compound & case & method & total spin population on the Mn atoms [electrons] & total spin population on the Si atoms [electrons] \\
\hline
elemental silicon & Mn$_{i}$, S = 3/2 center, net charge 0, symmetry ~C3v & HSE06 & 3.58 & -0.58 \\